Q: What does transition-state theory on r²SCAN+rVV10 give for bis(ethylbenzene)molybdenum adsorbed on clean (0001) surface of ruthenium (1.01 nm² supercell) (remark: a structure isn't fully relaxed; crowded by its periodic images; the adsorbed molecule has a nearly broken bond)?
A: The Arrhenius activation energy of molecular desorption (250 °C) is 3.53 eV, the log10 of the prefactor of molecular desorption in s⁻¹ (250 °C) is 18.6, the log10 of the rate constant of molecular desorption in s⁻¹ (150 °C) is -23.6, the log10 of the rate constant of molecular desorption in s⁻¹ (250 °C) is -15.5, the log10 of the rate constant of molecular desorption in s⁻¹ (350 °C) is -10.0 and the log10 of the rate constant of molecular desorption in s⁻¹ (450 °C) is -6.1.